crystal  symmetry  case  functional  remark  result
monoclinic HfO2  P21/c  W on Hf's site next to a vacancy of O, on the O site with 4 Hf neighbours at a mean 2.20 Å, net spin 1 μB at charge +1 and 2 μB at charge 0  DD-r2SCAN  such values missed their lab check  emission width at 0 K (electron capture at charge +1) 0.50 eV
Si (silicon)  -  pair made of substitutional zinc and the chromium interstitial (Zn_Si–Crᵢ), net spin 3 μB at charge +1 and 4 μB at charge 0  r2SCAN meta-GGA  such values missed their lab check  emission width at 0 K (electron capture at charge +1) 0.08 eV; emission width at 0 K (hole capture at charge 0) 0.09 eV